DFT (r2SCAN) run on K4TlCs3S4 (space group Pm) (remark: doubtful: the cell and its end members may not have kept one structure) finished: alloy formation enthalpy from the Pnma parent compounds CsKS and TlKS = 22.17 meV/atom